Simulation summary

harmonic transition-state theory on optB88-vdW//rev-vdW-DF2 run on reaction cyclo[C(CH3)N(CH3)SiN(CH3)]* → SiN(C(CH3)(NCH3))(CH3)* on Ru(10-11) (remark: the same calculation in rev-vdW-DF2 missed its lab check on barriers) finished: log10(k1/s⁻¹), forward step, T = 200 °C = 11.2, log10(k1/s⁻¹), forward step, T = 300 °C = 11.6, log10(k1/s⁻¹), forward step, T = 400 °C = 11.8, lg(k_rev/s⁻¹) at 300 °C = 5.6